Calculated properties

gas-phase reaction Rh(Me-amd)(cod) → Rh(Me-amd) + cod, Me-amd: N,N'-dimethylacetamidinato, cod: 1,5-cyclooctadiene by PBE0-D3(BJ) (remark: not checked against measurements; a ground state's spin is unsure) -> bond dissociation enthalpy at 298 K 371.5 kJ/mol, reaction entropy ΔS_r (298 K, 1 bar) 217 J/(mol K)
the reaction Al(CH3CH(CH2)CH3)Cl* → AlCl* + CH3CH(CH2)CH3* on Al-terminated Al3Ti(110) by rev-vdW-DF2 (remark: this method missed its lab check; the top lies below the separated reactants or products) -> forward barrier E_a,fwd, referenced to the adsorbed reactant 0.40 eV
anatase cell of 8 TiO2 units with 4 Ga and 4 Sb occupying Ti positions, lowest-energy configuration found, relaxed to zero stress, space group P2/c by DFT (PBEsol) (remark: not checked against measurements) -> theoretical bandgap 1.7 eV
dissociation of an isolated CH2FCN molecule into CH2CN and F⁻ upon capture of a free electron, parent molecule: fluoroacetonitrile by PBE0-D3(BJ)//ωB97X-D3(BJ) (remark: not checked against measurements) -> thermodynamic threshold energy at 0 K 0.82 eV
erbium-doped HfO2, antipolar orthorhombic phase (Pbca), 6.25% of cation sites doped, 1.56% of oxygen sites vacant as compensation, fully relaxed Hf30Er2O63 supercell, one special quasi-random structure by DFT (PBEsol) (remark: not checked against measurements) -> smallest of the three pseudocubic lattice parameters 5.021 Å, middle pseudocubic lattice parameter 5.065 Å, longest pseudocubic lattice parameter 5.231 Å
Al(CH3CH(CH2)CH3)Cp adsorbed on Al-terminated γ-TiAl(110) by RPBE//rev-vdW-DF2 (remark: the same calculation in rev-vdW-DF2 missed its lab check) -> formation energy with Al(s), CH4(g) and H2(g) as reference states 9.54 eV
CsCl-type AlRh, r2SCAN-optimized geometry by LAK + Boltzmann transport with a constant mean free path (remark: the same calculation in r2SCAN missed its lab check; the mean Hall coefficient's sign depends on the scattering that is assumed) -> low-field ordinary Hall constant at 295 K (positive if hole-like) -2.16 ×10⁻¹⁰ m³/C
ZrO2 (polar orthorhombic, Pca2_1) co-doped with Gd on 6.25% and Ge on 3.12% of cation sites, with charge-compensating vacancies on 1.56% of the O sublattice, σ = 0, one Zr29Gd2GeO63 SQS supercell, coherent polarization reversal with polar/spacer layer exchange by HSE06 on r²SCAN+rVV10 geometries (remark: not checked against measurements) -> polarisation switching barrier 27.4 meV per formula unit